| formula | symmetry | system | measured | method | remark | result |
|---|---|---|---|---|---|---|
| Sr4CaBi2O2 | P4/mmm, #123 | - | - | PBEsol | - | average volume per atom 27 Å³/atom |
| Ca3ZnO | R-3m, #166 | indium-on-zinc substitution (In_Zn), 1 out of 7 | - | r²SCAN | - | DOS within ~0.4 eV of E_F 0.532 states/eV per atom |
| ordered Sr2Mo0.5W0.5O4 | Cmmm, #65 | - | - | PBEsol | - | net magnetic moment μ 0.1 μB per atom |
| In3Au4Sb3Bi2 | Cm, #8 | lead-on-bismuth substitution (Pb_Bi) (next to 4 Au and 6 Sb), 1 out of 6 | - | SOGGA11 | doubtful: it includes the strain energy of another functional's geometry | substitution energy -0.1 eV |
| Sr3NiAl3Ge2 | P31m, #157 | neutral aluminum interstitial (Al_i), supercell size: 27 atoms | - | rev-vdW-DF2 | - | DOS within ~0.4 eV of E_F 0.344 states/eV per atom |
| Ag6Cu | R-3m, #166 | (11-20) slab, film thickness 4.3 Å | - | r²SCAN | - | average nearest-neighbor distance ⟨d_NN⟩ 2.727 Å; z_max − z_min of the slab's atomic positions 2.831 Å; shortest interatomic distance 2.336 Å |
| ordered Ta0.25Nb1.75N | P3m1, #156 | oxygen-on-nitrogen substitution (O_N) (site 2 of 4), 1 out of 16 | - | HSE06 | - | DOS within ~0.4 eV of E_F 0.344 states/eV per atom |
| ordered CaAuAs0.5Sb0.5 | P3m1, #156 | - | - | OFR2 | - | DOS within ~0.2 eV of E_F 0.056 states/eV per atom |
| Hf3CN2 | P4/mmm | neutral N vacancy (site 2 of 3), 48-atom cell, from the pure elements | - | PBEsol | doubtful | formation energy 3.3 eV |
| TiSn2S2Se4 | P-3m1, #164 | zirconium-on-titanium substitution (Zr_Ti), 1 out of 4 | - | r2SCAN+D3(BJ) | - | substitution energy -0.9 eV |
| Cu2GeSe3 | P31m | - | - | rMS-RPBEl | - | DOS within ~0.4 eV of E_F 0.449 states/eV per atom |
| Zr5Al3 | I4/mcm, #140 | (101) slab, film thickness 12.0 Å | - | r²SCAN | - | specific surface energy 1.8 J/m² |
| TiNbGe | P4/nmm, #129 | scandium-on-titanium substitution (Sc_Ti), 1 out of 8 | - | r2SCAN+rVV10 | doubtful: it includes the strain energy of another functional's geometry | substitution energy 0.7 eV |
| La2Pt3InGa4 | C222, #21 | tin-on-gallium substitution (Sn_Ga) (site 1 of 3), 1 out of 12 | - | r²SCAN | - | DOS within ~0.4 eV of E_F 0.495 states/eV per atom |
| InGa3Al2P6 | C2 | (100) surface, 11.7 Å film | - | BEEF-vdW | - | electron affinity 4.4 eV |
| ordered MgCu2Si0.5Ge0.5S3Se | Cm, #8 | - | - | SevenNet-0 (machine-learned potential) | - | average volume per atom 20 Å³/atom |
| chalcopyrite cadmium tin diarsenide | I-42d, #122 | gold-on-tin substitution (Au_Sn), 1 out of 8 | - | r²SCAN | - | unit-cell edge length a 6.130 Å; unit cell dimension c 11.94 Å; average bond length at the dopant site (4 nearest neighbors) 2.507 Å; ΔV_atom/V_atom -1.260 % |
| La3PdZn | C2/m, #12 | (100) slab, film thickness 8.2 Å | - | r²SCAN | - | average nearest-neighbor distance ⟨d_NN⟩ 2.939 Å; z_max − z_min of the slab's atomic positions 6.992 Å; shortest interatomic distance 2.547 Å |
| Au3Cu2 | I4/mmm, #139 | iron-on-copper substitution (Fe_Cu), 1 out of 10 | - | r2SCAN+rVV10 | doubtful: it includes the strain energy of another functional's geometry | substitution energy 0.6 eV |
| Li3CuCl4 | R3m, #160 | neutral lithium vacancy (V_Li) (site 3 of 3), 32 atoms per supercell, pure elements as reference | - | r2SCAN+rVV10 | - | formation energy 3.3 eV |
| TiCoAl | P6_3/mmc, #194 | zinc-on-aluminum substitution (Zn_Al) (site 1 of 2), 1 out of 12 | - | HSE06 | - | substitution energy 0.6 eV |
| dicopper oxide | Pn-3m, #224 | (311) slab, film thickness 3.8 Å | Cu2O (Pn-3m): ionisation energy 5.15 eV (photoemission threshold) | HISS | - | ionization potential 5.8 eV |
| Sc5As4S | I4/m | - | - | r²SCAN | - | DOS within ~0.4 eV of E_F 0.237 states/eV per atom |
| TaPt2 | I4/mmm, #139 | (001) slab, film thickness 12.6 Å | - | r²SCAN | - | average nearest-neighbor distance ⟨d_NN⟩ 2.732 Å; z_max − z_min of the slab's atomic positions 11.07 Å; shortest interatomic distance 2.713 Å |
| Ru4Ir5 | I4/mmm, #139 | - | - | r²SCAN | - | DOS within ~0.4 eV of E_F 0.895 states/eV per atom |
| MgTi2Rh3 | P4/mmm, #123 | neutral rhodium-on-titanium antisite (Rh_Ti), 24 atoms per supercell, pure elements as reference | - | PET-OMAD-S (machine-learned potential) | - | formation energy 1.3 eV |
| AgCuAl3 | P-3m1 | - | - | r2SCAN+SOC | - | DOS within ~0.2 eV of E_F 0.240 states/eV per atom |
| Mn6Co5Pt | Immm, #71 | neutral cobalt vacancy (V_Co) (site 1 of 3), 24 atoms per supercell, pure elements as reference | - | PBEsol | - | formation energy 1.7 eV |
| TaP | I41md | Hf substituting for Ta, 1 in 18 | - | N12 | - | substitution energy -0.3 eV |
| germanium(IV) selenide | P3_121, #152 | - | - | PBEsol | - | average volume per atom 26 Å³/atom |
| TaCoTe5 | Cmcm | sheet, 1 layer | - | HSE06 | - | DOS within ~0.2 eV of E_F 0.386 states/eV per atom |
| NbNi2 | I4/mmm | (001) surface, 11.7 Å film | - | MACE-MPA-0 (machine-learned potential) | - | specific surface energy 2.3 J/m² |